IrIn3 (Pnma), (011) surface, ending in In over Ir
functional: r2SCAN
surface energy per unit area: 0.89 J/m²

Sr3Fe2O5 (Immm), (011) facet, top layer half a plane of O, then Fe, O and Sr
functional: r2SCAN+U
surface energy per unit area: 0.92 J/m²

Rb3Au3Sb2 (R-3m), (01-12) facet, top layer half a plane of RbAu, then Rb
functional: r2SCAN+rVV10
surface energy per unit area: 0.56 J/m²

CaFeGaO4 (Cmcm), (010) surface, ending in half a plane of O over FeGa
functional: r2SCAN+U
surface energy per unit area: 0.71 J/m²

Ba2HgS3 (Pnma), (101) facet, top layer Hg, then 2 S
functional: r2SCAN+rVV10
surface energy per unit area: 0.66 J/m²

Dy4B4O11F2 (C2/c), (20-1) facet, top layer BOF, then O
functional: r2SCAN
surface energy per unit area: 1.18 J/m²

SrRh2O6 (P-31m), (10-10) surface, ending in half a plane of SrO2 over Rh
functional: r2SCAN
surface energy per unit area: 1.11 J/m²

Ca2HfS4 (Cmmm), (110) facet, top layer half a plane of Ca, then S
functional: r2SCAN
surface energy per unit area: 0.67 J/m²